Crystal & Symmetry & System & Theory & Remark & Result \\
\hline
SiH2(NHtBu)2 adsorbed on Ge(100)-(2×1), with one H on each dimer atom & - & non-dissociative adsorption, θ = 0.39 nm⁻² & r2SCAN+rVV10 & - & minimum nonbonded Si(ads)···H(surf) distance 2.83 Å \\
α-PbO2-type polymorph of TiO2 with 1 substitutional Mg (Ti site) and 1 O vacancy per 16 TiO2 units & - & lowest-energy configuration found, zero stress & DFT (PBEsol) & the same calculation in r2SCAN+rVV10 missed its lab check; these methods wrongly put other TiO2 phases below rutile; the α-PbO2-type cell's phonons weren't tested & E_rel (rutile reference) 7.0 meV per formula unit \\
(O2)_i in low-density a-InGaZnO4 (ρ = 5.53 g cm⁻³) & - & averaged over void-adjacent sites & HSE06 (relaxed in HSE06) & a learned potential made the glass; not checked against measurements, and a related check on crystals missed & effective electron–electron correlation energy U 0.19 eV \\
isolated neutral Sn–Hf atom pair & - & spin treatment: unrestricted, state: lowest found & scalar-relativistic PBE0 & unlike r2SCAN's & number of excess majority-spin electrons at a distance of 1.5 Å 0.00 \\
Al atom adsorbed on the surface of a freestanding 1T-SnSe2 monolayer & - & - & r2SCAN+rVV10 & depends on the cell's size; not checked against measurements & binding energy of the free neutral atom to the sheet (positive if bound) 4.28 eV \\
α-quartz silicon dioxide & P3221 & F atom occupying an O lattice site adjacent to a Si monovacancy, charge -2, spin 1/2, about C1 symmetry, nucleus: Si with 4 O at 1.61 to 1.62 Å, 4.23 Å from the atom with the most spin & r2SCAN on HSE06 geometries & HSE06, which gave the structure, may spread the hole too far & atomic spin population (Voronoi partitioning) 0.002 electrons \\
otherwise clean silicon (001)-2×1 surface with one germanium atom just beneath the site & - & reaction SiH2Cl* → SiHCl* + H* (decomposition of an adsorbed fragment; the group's H moves to a surface Si atom that is three or more bonds from its site, and its Si atom bonds to a surface Si atom that is two bonds from its site) at the two atoms of one dimer (Si-SiH2Cl and Si-Cl), slab model with a 2.36 nm² lateral cell & rev-vdW-DF2//r2SCAN+rVV10 & not checked against measurements; a bare dimer is flat rather than buckled in some state & E_rxn -0.39 eV; E_rxn to the product, at the best site located -0.82 eV \\
bare NiAl(110) & - & O atom (bonded to C and Al, and to Al of the surface) of intact adsorbed AlMe2(OiPr), coverage 1.08 per nm² & r2SCAN ΔSCF on r2SCAN+rVV10 geometries & its lab check passed, but had no case like this & oxygen 1s electron binding energy below the Fermi level after calibration against a single experimental peak 531.52 eV \\
cobalt impurity at a Σ13 (510)/[001] symmetric tilt grain boundary in face-centered cubic copper & - & solute coverage 1.02 atoms/nm² & DFT (PBEsol) & the same calculation in r2SCAN missed its lab check; the functionals disagree on the sign & most negative segregation energy among the sites, from the most stable site in bulk Cu (negative = attractive) 0.21 eV \\
polar o-phase (Pca21) ZrO2 (011) film with 8 layers of metal ions and vacuum on both sides & - & polar axis: c, adsorbed H2O: 2 per face, cell area: 38 Å² & r2SCAN+rVV10 & not checked against measurements; includes the effect of the field from its faces' net charge; it may have no barrier to the lower form; only metastable & excess stress per surface in the direction of the 5.27 Å cell edge (positive values tensile) -1.06 N/m; surface excess stress per side of the slab, at right angles to the 5.27 Å cell axis (negative if compressive) 0.54 N/m; per-face excess shear stress magnitude along the 5.27 Å cell vector 0.03 N/m \\
elementary step CH2CCH* + * → CHCCH* + H* on RuAl(100) with Al termination & - & - & r2SCAN+rVV10//rev-vdW-DF2 & the same calculation in rev-vdW-DF2 missed its lab check & forward barrier Ea,fwd, referenced to the adsorbed reactant 1.50 eV \\
Ir(111), with a quarter layer of O in fcc hollows (2×2) & - & surface Ir atom (bonded to 9 Ir, and to I and Hf of the adsorbate; 1.2 Å below the adsorbate-free surface's top heavy atom) beside intact adsorbed HfI4, coverage 0.98 per nm² & r2SCAN+rVV10 & partly dissociated, with a bond stretched by over 18%; at best metastable, as a reacted form is lower; a bond of the surface opens & shortest Ir-Ir bond distance 2.68 Å; upper end of the Ir–Ir bond-length range 2.75 Å; Ir(surface)-I(adsorbate) bond distance 2.73 Å; Ir(surface)-Hf(adsorbate) bond distance 2.97 Å \\